crystal & symmetry & case & theory & result \\
\hline
ZnWN$_{2}$ & No. 186 & temperature: 300 & Boltzmann equation in PET-MAD, on a structure that the potential relaxed and DFT didn't & isotropic average of the lattice thermal conductivity κ$_{l}$ at 300 K from MLP-based BTE calculations 24.95 W/m·K; largest principal value of the lattice thermal conductivity tensor at 300 K (machine learning interatomic potential, phonon BTE) 32.25 W/m·K; lattice thermal conductivity along the least conductive direction at 300 K (BTE, machine-learned potential) 10.34 W/m·K; ratio of maximum to minimum directional lattice thermal conductivity at 300 K from the Boltzmann transport equation with a machine learning interatomic potential 3.12; mean phonon thermal conductivity κ$_{ph}$ at 300 K for isotopically pure material (Boltzmann transport, machine-learned force field) 27.11 W/m·K; MLIP-BTE average phonon linewidth normalized by frequency at 300 K 1.31 % \\
Pt$_{2}$Hg & No. 164 & (10$\bar{1}$1)-oriented surface & r2SCAN+rVV10 & surface energy 1.2 J m-2 \\
D011 nickel trialuminide & - & - & r2SCAN, Reuss's bound at 300 K & B$_{R}$ (300 K, r2SCAN) 119.1 GPa \\
Co$_{3}$PtBe$_{4}$ & No. 123 & (2 1 0)-oriented surface & r2SCAN & surface energy 2.5 J m-2 \\